Compound; Symmetry; Method; Volume-normalized absorption cross section of a small nanosphere in water (400–700 nm) [μm²/μm³]; Volume-normalized absorption cross section of a small nanosphere in water (700–1350 nm) [μm²/μm³]
Ni3Pt2Ga8; Cmmm; r²SCAN; 20; 3.9
ScAl3; P63/mmc; r²SCAN; 10; 4.2
CsCl-type LiTl; -; r²SCAN; 6.9; 0.75
Nb2Cr3Ga; R-3m; r²SCAN; 10; 3.4
Ba2Cu2Al3; C2/m; r²SCAN; 18; 6.8
Sr2Ni4GeP3; P-4m2; r²SCAN; 28; 8.0
RhIrAl2; P4/mmm; r²SCAN; 16; 6.6
La2Pd4AgAs3; P-4m2; r²SCAN; 17; 7.4
B-phase VO2; -; r2SCAN+U; 8.3; 7.8
L12 ScPd3; -; r²SCAN; 8.1; 5.7
PuB2; P6/mmm; r²SCAN; 15; 4.7
MnFe2Rh; I-4m2; r²SCAN; 11; 3.4
Y2IrAgAl4; Amm2; r²SCAN; 17; 5.2
MgCuGa2; Cmcm; r²SCAN; 7.8; 4.0
RhPtAgSn; F-43m; r²SCAN; 20; 7.2
Nb6VGa; Pm-3; r²SCAN; 12; 3.0
CaAg10Al2; Fmmm; r²SCAN; 21; 2.5
Mo3PtGaN; P213; r²SCAN; 11; 3.8
Ca2Cu4GeSi3; P-4m2; r²SCAN; 25; 5.3
Rh5PtGa6; Immm; r²SCAN; 17; 6.7
Sr2MgNiSn6; P-3m1; r²SCAN; 14; 5.1
Y4GeSeS2; P2/m; r²SCAN; 19; 19
TaRh2; Pnma; r²SCAN; 8.4; 4.1
TiW2Cr; F-43m; r²SCAN; 11; 4.5